DFT results

1. In2Te2S (Cc), temperature: 300: r²SCAN+rVV10 lattice thermal conductivity in its best direction at 300 K by the Boltzmann equation in r2SCAN 2.92 W/(m K), mean lattice thermal conductivity with one isotope of each element at 300 K by the Boltzmann equation in r2SCAN 2.30 W/(m K), share of the heat-carrying phonons' scattering that is by four-phonon collisions at 300 K by the Boltzmann equation in r2SCAN 13.7 %, free path beyond which half of the heat is carried at 300 K by the Boltzmann equation in r2SCAN 58.0 nm, lattice thermal conductivity along a at 300 K by the Boltzmann equation in r2SCAN 2.61 W/(m K), lattice thermal conductivity along b at 300 K by the Boltzmann equation in r2SCAN 1.74 W/(m K)
2. Zn3Mg2SeS4 (I-4m2): r²SCAN lattice thermal conductivity in its best direction at 300 K by the Boltzmann equation in r2SCAN 15.58 W/(m K)